MS1 predicts that Mo3Pt2Cu3 [R32] has a formation energy of 0.1 eV/atom.
r2SCAN gives Y7LuC3N [R3m] (under 1.5 GPa pressure) a density of states within about 0.4 eV of the Fermi level of 0.665 states/eV per atom.
WC gives PbH3BrClF [Pnma] (under 2 GPa pressure) a mean electron effective mass of 1.14 m_e.
MACE-MPA-0+D3(BJ) (machine-learned potential) predicts that In2SnS [I-42d] (biaxially strained by +4.5% in the (001) plane) has an energy relative to the unstrained cell of 18.63 meV/atom and a mean in-plane stress, positive in tension of 2.102 GPa.